HSE06 run on ordered In0.125Al0.875N in No. 8, cobalt in an interstitial position (Co_i), atomically ordered alloy finished: d_min(Co–N), q = +3 = 1.94 Å, d_min(Co–N), q = +2 = 1.96 Å, d_min(Co–N), q = +1 = 2.08 Å, d_min(Co–N), q = 0 = 1.85 Å, d_min(Co–N), q = -1 = 1.94 Å
DD-RSH-CAM run on YAl3N4 in No. 8, substitutional cobalt impurity at the aluminum site (Co_Al), alloy with ordered site occupancy, 2a crystallographic site with 4 adjacent nitrogen atoms, 1.96 Å away on average finished: d_min(Co–N), q = +2 = 1.90 Å, Co off-site displacement, q = +2 = 0.11 Å, d_min(Co–N), q = 0 = 1.95 Å, Co off-site displacement, q = 0 = 0.04 Å, d_min(Co–N), q = -1 = 2.09 Å, Co off-site displacement, q = -1 = 0.01 Å
DD-RSH-CAM run on ordered Sc0.125Al0.875N in No. 8, cobalt in an interstitial position (Co_i), atomically ordered alloy finished: d_min(Co–N), q = +3 = 1.92 Å, d_min(Co–N), q = +2 = 1.99 Å, d_min(Co–N), q = +1 = 2.05 Å, d_min(Co–N), q = 0 = 1.90 Å, d_min(Co–N), q = -1 = 1.94 Å